Crystal	System	Functional	Moment on the Mn solute atom [Bohr magnetons]
substitutional Mn on the Al sublattice at the Σ3 (112)[1-10] symmetric tilt boundary in L12 Al₃Sc	1.22 at/nm² of solute	DFT-LDA	3.11
Σ5 (210)[001] symmetric tilt GB in CsCl-type NiAl with Mn on Al sites	5.45 at/nm² of solute	DFT-LDA	3.29